[RPBE//r2SCAN+rVV10] initially bare NiSi(010), in the setting Pnma, whose b is the shortest axis, after adsorbing 10.6 Br per nm², removal of one surface atom as Ni(g), 1.13 nm² cell (remark: not checked against measurements; a rebuilt layer, which a real surface needn't reach; an upper bound; the starting surface has a lower form): removal energy of the most easily removed site found, with surface species providing any ligands = 4.72 eV
[rev-vdW-DF2//r2SCAN+rVV10] Br-covered Al(110) at a coverage of 8.9 Br atoms/nm², starting from the clean surface, removal of one surface atom as AlBr2(g), 0.90 nm^2 surface supercell (remark: not checked against measurements; a rebuilt layer, which a real surface needn't reach; an upper bound): removal energy of the most easily removed site found, with surface species providing any ligands = 2.21 eV